Computed values

PBEsol run on Sr2HfTiO6 (space group P4/mmm), uniaxial strain ε = -1% along [100] finished: me* = 0.60 mₑ
PBEsol run on SnGeSi2O8 (space group Pm), (001)-plane biaxial strain: +1.5%, cell clamped out of plane finished: me* = 0.30 mₑ
LDA run on In2SeS (space group R3m) finished: me* = 0.08 mₑ
optB88-vdW run on Mg6SSe5 (space group R3) finished: me* = 0.20 mₑ
PBEsol run on Ga2AlP2As (space group P3m1), (0001)-plane biaxial strain: -3.6%, cell clamped out of plane finished: me* = 0.34 mₑ
PBEsol run on Mg2IBr3, two-dimensional crystal finished: me* = 0.32 mₑ
PBEsol run on Cd5Se2Te3 (space group I-4m2), pressurized to 2 GPa finished: me* = 0.06 mₑ
PBEsol run on rutile MnF2 (space group P42/mnm) finished: me* = 0.49 mₑ
r2SCAN run on Cs2Pb2Br3I3 (space group Pmmm) finished: me* = 0.19 mₑ
PBEsol run on GeSi4 (space group R3m), biaxial ε∥ = -1%, (10-10) plane finished: me* = 0.28 mₑ
LDA run on La2LuAlO6 (space group C2/m), uniaxial strain ε = +0.8% along [001] finished: me* = 1.09 mₑ
rSCAN run on HfTiO4 (hafnium titanate) (space group Pmmm), uniaxial strain ε = -0.75% along [010] (remark: doubtful) finished: me* = 0.94 mₑ